First-principles data

Crystal & Space group & Case & Method & Remark & Result \\
\hline
tantalum (Ta) & Im-3m & substitutional Si (Ta site) at the 1/2⟨111⟩ dislocation of edge character, 1/2⟨111⟩(110) slip system, dislocation line along ⟨112⟩, one defect every 8.0 Å along the dislocation & DFT-PBEsol & - & Si nearest-neighbour distance at the dislocation core 2.53 Å; Löwdin charge on Si at the dislocation core -0.26 e; lowest-energy site to core center distance 0.8 Å; Voronoi excess volume of its most favourable core site before segregation -2.7 % \\
gaseous Co(CO)2(NO)(NH3) & - & - & PBE0-D3(BJ) & - & permanent dipole moment 5.36 D; HOMO energy, E_HOMO -5.91 eV; computed HOMO-LUMO energy gap 4.35 eV; zero-point energy (ZPE) 163.9 kJ/mol; standard molar entropy at 298 K 420 J/(mol K); harmonic wavenumber of the strongest infrared band 2083 cm⁻¹ \\
a-InGaZnO (In:Ga:Zn = 5:1:3) & - & O atom (bonded to 1 Ga and 2 Zn; 3.87 Å from the defect) at interstitial H (charge +1; as a hydroxyl; nearest metals Zn at 2.3 Å, In at 2.6 Å, In at 2.7 Å, In at 2.7 Å and Zn at 3.0 Å) & DFT-r2SCAN & not checked against measurements; a learned potential made the glass; without the cell's charged background, about 0.2 eV higher per unit of positive charge; with the core hole its sign may differ & initial-state O 1s core-level shift (CLS) from the mean O binding energy in the defect-free film 0.75 eV; defect-induced initial-state shift in the O 1s binding energy of the same atom 0.07 eV \\
neutral Si atom interacting with a neutral Hf atom in vacuum & - & most stable electronic state found, E = 0 for the dissociated atoms & scalar-relativistic LDA & not checked against measurements & two-body interaction energy at 0.25 Å separation 9467.0 eV; two-body interaction energy at 0.3 Å separation 5995.2 eV; two-body interaction energy at 0.35 Å separation 3994.7 eV; two-body interaction energy at 0.4 Å separation 2773.6 eV; two-body interaction energy at 0.45 Å separation 1976.6 eV; two-body interaction energy at 0.5 Å separation 1428.1 eV \\